Calculated properties

compound  space group  system  method  remark  result
Ge₅Si₇  R3  Sb-on-Ge substitution (site 5 of 5), 1 in 10  PBEsol  -  lattice constant a 6.820 Å; lattice parameter c 19.32 Å; doped-site bond distance d_avg, averaged over the 4 nearest neighbours 2.596 Å; change in cell volume per atom 2.063 %
Ti3CN2  C2/m  -  PET-MAD-S 1.6 (machine-learned potential)  without LO-TO splitting  highest phonon wavenumber at q = 0 (without LO–TO splitting) 623 cm^-1
GeSi₂  C2/m  -  PBEsol  -  lattice constant a 12.92 Å; unit-cell edge length b 3.908 Å; lattice parameter c 5.510 Å; ρ_calc 3.398 g/cc; mean distance to the closest neighbouring atom 2.368 Å; cell angle beta (conventional cell) 115.2 degrees
AsBr₂RbSn₂  P6̄m2  Se-on-Br substitution, 1 in 8  PBEsol  doubtful: the moment doesn't fit the electron count, so bands are partly filled on this k-mesh  computed HOMO-LUMO gap 0.000 eV
In2AlP2Sb  Imm2  -  PW91  -  effective mass of electrons 0.06 m₀
AlAu₂  -  thin film exposing the (110) face, about 9 Å thick, with Zn for the outermost Al  LDA  doubtful  density of states within about 0.2 eV of the Fermi energy 0.304 states/eV per atom
MoSeTe  P3̄m1  2D sheet, 1 layer  PBE+D3(BJ)  -  cleavage energy 0.6 J/m^2
Au3Cu3Sn2  Amm2  -  PBE  -  density of states within about 0.4 eV of the Fermi energy 0.273 states/eV per atom